Pb3S2Se (P-3m1)
functional: GGA-PBEsol
lowest optical phonon at the zone centre (negative if imaginary): 45.57 cm⁻¹
mean lattice thermal conductivity at 300 K: 1.508 W/(m K)
lattice thermal conductivity across the c axis at 300 K: 1.466 W/(m K)
mean lattice thermal conductivity at 300 K with a single isotope of each element: 1.510 W/(m K)

ZnCd₆S₂Se₅ (R3m)
functional: GGA-PBEsol
lowest optical phonon at the zone centre (negative if imaginary): 19.58 cm⁻¹

NaGaSe2O8 (C2/m)
functional: HSE12s
lowest optical phonon at the zone centre (negative if imaginary): 77.25 cm⁻¹

Mg₂Be₂STe₃ (P4̄m2)
functional: GGA-PBEsol
lowest optical phonon at the zone centre (negative if imaginary): 28.90 cm⁻¹

Cd3Se2Te (P3m1)
functional: PET-OMat-S (machine-learned potential)
lowest optical phonon at the zone centre (negative if imaginary): 26.30 cm⁻¹

AuAgPt₂Zr₈ (I4/mmm), -2.4% (100) biaxial strain, out-of-plane dimension fixed
functional: EAM (force field)
lowest optical phonon at the zone centre (negative if imaginary): 54.29 cm⁻¹

Zn₃BeSe₂Te₂ (Pmm2)
functional: HSE
lowest optical phonon at the zone centre (negative if imaginary): 51.02 cm⁻¹

K₂AsF₅ (I4mm)
functional: PET-MAD-S 1.6 (machine-learned potential)
lowest optical phonon at the zone centre (negative if imaginary): 74.47 cm⁻¹

Sn₂AgMgSr (I4̄m2), uniaxial strain ∥ [001]: +3%, transverse dimensions constant
functional: SevenNet-l3i5 (machine-learned potential)
lowest optical phonon at the zone centre (negative if imaginary): 18.76 cm⁻¹

SnIn (P6₃/mmc)
functional: MACE-MPA-0 (machine-learned potential)
remark: doubtful: it relaxed to a cell whose proportions differ from the given one's by over 8%
lowest optical phonon at the zone centre (negative if imaginary): 61.99 cm⁻¹

Sn₈S₃Se₄Te (R3m)
functional: PET-MAD-S 1.6 (machine-learned potential)
lowest optical phonon at the zone centre (negative if imaginary): 20.24 cm⁻¹

Ba4AsI5 (C2/m)
functional: GGA-PBEsol
lowest optical phonon at the zone centre (negative if imaginary): 15.65 cm⁻¹

WZ GaAs
functional: Tersoff (force field)
lowest optical phonon at the zone centre (negative if imaginary): 95.74 cm⁻¹

TiIr5P (P4/mmm)
functional: HISS
lowest optical phonon at the zone centre (negative if imaginary): 112.6 cm⁻¹

HfSeH₂ (R3m)
functional: MACE-MPA-0 (machine-learned potential)
lowest optical phonon at the zone centre (negative if imaginary): 147.3 cm⁻¹

ZrS2 (Pbca)
functional: r²SCAN
lowest optical phonon at the zone centre (negative if imaginary): 64.96 cm⁻¹
mean electronic relative permittivity: 10.79
long-wavelength refractive index (mean over directions): 3.285
experiment: ZrS2 (P-3m1): electronic permittivity 9.23 (in the basal plane, infrared reflectivity), refractive index 3.14 (at 589 nm, middle principal value)